Ge2S2SeTe [Pm, no. 6], +0.5% biaxial strain in the (100) plane by HSE06+D3(BJ) => average DOS within approximately ±0.2 eV of the Fermi level 0.204 states/eV per atom
HfN [P63/mmc, no. 194] by PBEsol => average DOS within approximately ±0.2 eV of the Fermi level 0.258 states/eV per atom
BaPtSi3 [I4mm, no. 107], -1.5% biaxial strain in the (001) plane by WC => average DOS within approximately ±0.2 eV of the Fermi level 0.313 states/eV per atom, strain-induced change in total energy 4.992 meV atom⁻¹, mean biaxial stress (tension positive) -2.944 GPa
CoFe [Pnma, no. 62], on the lattice of CoRh by PBEsol => average DOS within approximately ±0.2 eV of the Fermi level 1.080 states/eV per atom, degree of spin polarisation around E_F -67.13 %, maximum site-projected spin moment 2.716 μB; vs experimental value: unstrained Fe0.5Co0.5 (alloy): ordered moment = 2.9 μB (for Fe, neutron diffraction)